Simulation summary

According to r2SCAN, VCoRuSi (F-43m, no. 216) has a universal elastic anisotropy index of 0.42. According to r2SCAN, U2N2Te (I4/mmm) has a shortest U–N distance of 2.27 Å and a shortest U–Te distance of 3.44 Å. At the HSE06 level, Pt at a substitutional site (Pt(Si)) in Si shows a charge-state transition level (+1/0) referenced to the VBM of 0.42 eV, a charge-state transition level (+1/0) under the CBM of 0.73 eV, a charge-state transition level (0/-1) referenced to the VBM of 0.96 eV and a charge-state transition level (0/-1) under the CBM of 0.18 eV. As measured, Si (Fd-3m) has a defect level above the valence band of 0.32 eV (for Pt, donor, deep), a defect level below the conduction band of 0.85 eV (for Pt, donor level, substitutional), a defect level above the valence band of 0.42 eV (for Pt, acceptor) and a defect level below the conduction band of 0.23 eV (for Pt, acceptor, -/0, substitutional). At the r2SCAN level, a dilute C atom occupying a Si lattice site (C(Si)) in L21 Co2MnSi shows an enthalpy of dissolution per solute atom at saturation of 3.42 eV and a volume change of the host lattice of -0.7 Å³ per solute atom. At the r²SCAN+rVV10 level, K3O (R-3, no. 148) shows a formation energy of -0.90 eV atom⁻¹. According to r²SCAN+rVV10, MgBeSn2As4 (I-4, no. 82) has an rms displacement of As along c at 298 K of 0.094 Å and an rms displacement of As perpendicular to c at 298 K of 0.097 Å. At the r2SCAN level, Mg2IrSi2 (C2/m, no. 12) shows an electric field gradient Vzz at Ir of -18.8 ×10²¹ V/m², a η of the EFG at Ir of 0.07, an Ir NQCC (absolute value) of 372 MHz and a position of the highest-frequency peak in the iridium NQR spectrum of 186 MHz. According to r²SCAN+SOC, Fe6Zn2Al (C2/m, no. 12) has a MAE per unit volume of 0.071 MJ/m³, a MAE of 0.0082 meV per magnetic atom, an anisotropy field Ba of 0.11 T, a hardness parameter κ of 0.19 and a BH_max limit of 131 kJ/m³. According to r²SCAN with HSE06 band edges, a La atom occupying a Ba lattice site (La(Ba)) in Ba2Ti4O9F2 (C2/m, no. 12) (in the growth that favours it most) (remark: further charges may be stable) has a defect formation energy E^f for a mid-gap Fermi level of -1.33 eV. At the r²SCAN+rVV10 level, Ba7SeS5 (Cmcm, no. 63) shows an electric field gradient Vzz at Se of 4.71 ×10²¹ V/m² and a η of the EFG at Se of 0.36. At the r2SCAN level, V2Ni5Pt2 (P-1) shows an electric field gradient Vzz at Pt of 5.55 ×10²¹ V/m² and a η of the EFG at Pt of 0.76. At the r2SCAN level, YIrGa6 (P4/mmm) shows an electric field gradient Vzz at Ir of 5.38 ×10²¹ V/m², a η of the EFG at Ir of 0.00, an Ir NQCC (absolute value) of 106 MHz and a position of the highest-frequency peak in the iridium NQR spectrum of 53.0 MHz. At the HSE06 level, Rb2TcS3 (C2/m, no. 12) shows a calculated minimum direct energy gap of 1.01 eV. At the r2SCAN level, MgCdGe2P4 (I-4, no. 82) shows a hole effective mass including the polaron correction of 0.45 m₀. At the r2SCAN level, BaFeCm2S5 (I4cm, no. 108) shows an atomisation energy per atom of 5.17 eV atom⁻¹, a density of 6.88 g/cc and a M_tot of 10 μB per formula unit. According to r2SCAN, the 197Au Mössbauer spectrum of LaMg2PtAu (I4mm, no. 107) has an Au quadrupole splitting of -2.57 mm/s, an electric field gradient Vzz at Au of -24.2 ×10²¹ V/m² and a η of the EFG at Au of 0.00. At the r2SCAN level, NbVPd2 (P4/mmm) shows a Curie–Weiss temperature of -1060 K. According to r2SCAN, Li2CeYSe4 (P2/m, no. 10) has a ⟨q_Bader⟩(Li) of 0.91 e, a ⟨q_Bader⟩(Ce) of 1.79 e, a ⟨q_Bader⟩(Y) of 1.97 e and a ⟨q_Bader⟩(Se) of -1.39 e. According to r²SCAN+U, InCrVF6 (P312, no. 149) has an rms displacement of F along c at 298 K of 0.165 Å and an rms displacement of F perpendicular to c at 298 K of 0.138 Å. According to r²SCAN+SOC, NiPt5Cu6 (Immm) has a MAE per unit volume of 0.65 MJ/m³ and a MAE of 0.64 meV per magnetic atom. At the r²SCAN+rVV10 level, Sr6GeN2 (C2/m) shows a number of electrons outside the atoms per formula unit of 0.57. At the r²SCAN+SOC level, CoIrGa2 (Fm-3m, no. 225) shows a MAE per unit volume of -7.12 MJ/m³ and a MAE of -2.3 meV per magnetic atom. According to HSE06+SOC, BiScS3 (R3c) has a thermoelectric power of the undoped crystal parallel to the a axis at 900 K of 279 uV/K and a thermoelectric power of the undoped crystal parallel to the c axis at 900 K of -168 uV/K. According to r²SCAN+U, RbEuPS4 (P21/m) has a TC of 1.1 K, a T_ord (mean field) of 3.1 K, a Curie–Weiss temperature of 3.1 K, a magnon band width of 0.47 meV, a quadratic spin-wave dispersion coefficient of 0.28 meV Å² and a micromagnetic exchange stiffness of 0.00 pJ/m. At the r²SCAN+SOC level, NbVMn (Imma, no. 74) shows a vanadium orbital moment m_orb for the [1 0 −0.06] spin direction of -0.023 Bohr magnetons and a vanadium orbital moment m_orb for the [0.12 0 1] spin direction of -0.017 Bohr magnetons. At the r²SCAN+U+rVV10 level, Ag3Mn2Cl8 (C2/m, no. 12) shows a volume magnetization μ0M of 0.36 T and a DOS spin polarization at EF of 100 %. According to HSE06+SOC, mobile electrons in CuCoZrS4 (Imma, no. 74) has a thermoelectric power (TEP) at 300 K with doping of 1e+18 per cubic centimetre of -382 uV/K, a thermoelectric power (TEP) at 300 K with doping of 1e+19 per cubic centimetre of -203 uV/K, a thermoelectric power (TEP) at 300 K with doping of 1e+20 per cubic centimetre of -111 uV/K and a thermoelectric power (TEP) at 300 K with doping of 1e+21 per cubic centimetre of -55 uV/K. At the r2SCAN level, La4Ir2In5 (P2/m, no. 10) shows an electric field gradient Vzz at Ir of 36.3 ×10²¹ V/m², a η of the EFG at Ir of 0.70, an Ir NQCC (absolute value) of 716 MHz and a position of the highest-frequency peak in the iridium NQR spectrum of 386 MHz. At the r²SCAN+SOC level, Mn3FeO8 (P63mc, no. 186) shows an orbital moment μL of Mn for spins parallel to the c axis of -0.013 Bohr magnetons, an orbital moment μL of Fe for spins parallel to the c axis of 0.010 Bohr magnetons, a manganese orbital moment m_orb for S ∥ a of -0.012 Bohr magnetons and an iron orbital moment m_orb for S ∥ a of 0.013 Bohr magnetons. At the r²SCAN+rVV10 level, cubic YB6(110) deposited on orthorhombic Sr2In2O5(100) shows an interfacial dipole energy of 2.72 eV. According to r²SCAN+rVV10, tetragonal Ba2ZrO4(001) deposited on SiO2(001) [I-42d] has a work per unit area to separate the interface into two free surfaces of 1.23 J m⁻² and an interfacial dipole energy of -2.61 eV. At the r2SCAN level, the 193Ir Mössbauer spectrum of Ca2MgIrO6 (C2/m) shows an Ir quadrupole splitting of 0.38 mm/s, an electric field gradient Vzz at Ir of 2.18 ×10²¹ V/m² and a η of the EFG at Ir of 0.96.